compound	case	functional	remark	result
Si(111) whose top-layer Si atoms each carry one F	etch step (*Si)3SiF + H(g) → (*Si)2SiHF + *Si• (H• breaking the Si-Si back bond), 1.15 nm^2 surface supercell	r2SCAN+rVV10	its electronic state is in doubt	zero-point correction to the reaction energy (from the separated reactants to the product) 0.20 eV
SiO$_{2}$ (amorphous, Si-CH$_{3}$ coverage 4.1 nm⁻²)	etch step (*O)3Si(CH3) + HF(g) → (*O)2SiF(CH3) + *OH (HF breaking the Si-O back bond), initial d(Si-O) = 1.61, 1.64, 1.66 Å and d(Si-C) = 1.84 Å at the reacting Si, 1.66 Å bond broken, cell area 1.45 nm²	r2SCAN+rVV10	may include the release of crowding strain; one patch of a glass that a learned potential made; one site of one small amorphous model	zero-point correction to the reaction energy (from the separated reactants to the product) 0.08 eV
2×1-reconstructed Si(001) with rebonded SB steps, otherwise H-terminated	reaction CH3* + H* → CH4(g) (recombinative desorption) at two neighbouring rebonded atoms at a step's foot (Ge-CH3 and Ge-H), periodic surface cell, 4.73 nm²	r2SCAN+rVV10	a state with two lone dangling bonds may have a lower, spin-polarized form	zero-point correction to the reaction energy (to the separated products) 0.01 eV
β-Si$_{3}$N$_{4}$(0001) surface with 6.0 NH$_{2}$ groups and 6.0 NH groups per nm²	etch step (*N)2(*NH)SiF + HCl(g) + NH3(g) → (*N)2SiClF···*NH2 + NH3(g) (HCl adding across the Si-N back bond (to *NH), with NH3 as the proton's relay), supercell cross-section 1.50 nm²	r2SCAN+rVV10	-	zero-point correction to the reaction energy (from the separated reactants to the separated products) 0.17 eV